First-principles data

r²SCAN ΔSCF on r²SCAN+rVV10 geometries run on silanol-terminated SiO2 (α-cristobalite, (101) face) with 4.9 single ≡Si–OH sites per nm², surface O atom (bonded to H and Si, and to Hf of the adsorbate; level with the adsorbate-free surface's top heavy atom) beside the adsorbed product of the step O-Hf(NEtMe)3* + H2O2 → O-Hf(NEtMe)2(OOH)* + HNEtMe (earlier: Hf(NEtMe)4 binds at O-H and loses NEtMe as HNEtMe), coverage 0.61 per nm² (remark: its lab check passed, but had no case like this; the product may have lower forms) finished: EB(O 1s) (adsorbate-free surface E_vac = 0, calibrated to one experimental line) = 539.12 eV, O 1s binding energy shift relative to the substrate peak = 1.15 eV, ΔBE_initial(O 1s) vs. substrate peak = 0.92 eV, core-hole screening contribution to the O 1s BE shift relative to the substrate signal = 0.23 eV
r²SCAN ΔSCF on r²SCAN+rVV10 geometries run on am-Al2O3 with a surface F concentration of 7.2 at./nm², surface O atom (bonded to 3 Al, and to Zr of the adsorbate; 1.7 Å below the adsorbate-free surface's top heavy atom) beside intact adsorbed ZrCl4, coverage 0.90 per nm² (remark: its lab check passed, but had no case like this; one small patch, and a learned potential made the glass; the surface is metastable, as it has a lower form; a bond of the surface opens) finished: EB(O 1s) (adsorbate-free surface E_vac = 0, calibrated to one experimental line) = 537.42 eV, O 1s binding energy shift relative to the substrate peak = -0.30 eV, ΔBE_initial(O 1s) vs. substrate peak = -0.04 eV, core-hole screening contribution to the O 1s BE shift relative to the substrate signal = -0.26 eV
r²SCAN ΔSCF on r²SCAN+rVV10 geometries run on hydroxylated m-HfO2(-111) with terminal and bridging OH coverages of 2.3 and 2.3 nm⁻², O atom (bonded to C, and to Hf of the surface; O-C 1.28 Å, O-surface Hf 2.22 Å) of intact adsorbed W(CO)6, coverage 0.76 per nm² (remark: its lab check passed, but had no case like this; a bond of the surface opens) finished: EB(O 1s) (adsorbate-free surface E_vac = 0, calibrated to one experimental line) = 536.51 eV, O 1s binding energy shift relative to the substrate peak = 1.31 eV, ΔBE_initial(O 1s) vs. substrate peak = 0.80 eV, core-hole screening contribution to the O 1s BE shift relative to the substrate signal = 0.51 eV